NEVPT2 predicts that CdSiP2 (Pna21) has a position of the ⁴A_2(⁴F) → ⁴T_1(⁴F) band of Co²⁺ of 0.89 eV and an E(⁴T_1(P)) of Co²⁺ of 2.37 eV.

NEVPT2 gives HgGa2O4 (Fd-3m) a position of the ⁴A_2(⁴F) → ⁴T_1(⁴F) band of Co²⁺ of 0.83 eV and an E(⁴T_1(P)) of Co²⁺ of 2.45 eV.